First-principles data

Formula, Case, Functional, Remark, "Zn 2p3/2 core-level binding energy (CLBE, from the surface's pre-adsorption vacuum level, aligned to one measured peak) [eV]"
hydroxyl-terminated wurtzite ZnO(0001) with bridging OH at a surface density of 5.6 nm⁻², "surface Zn atom (bonded to 3 O, and to O of the adsorbate; 1.3 Å below the adsorbate-free surface's top heavy atom) beside the adsorbed product of the step O-ZnEt* + H2O2 → O-Zn(OEt)* + H2O (earlier: ZnEt2 binds at O-H and loses Et as C2H6), at a coverage of 0.92/nm²", PBEsol ΔSCF on r2SCAN+rVV10 geometries, "its lab check passed, but had no case like this; the slab has an unscreened polarization field; the slab's own field lowers the top's lines by roughly 0.2 eV against the substrate's; its calibration, in a metal, may not carry over; the product may have lower forms", 1024.24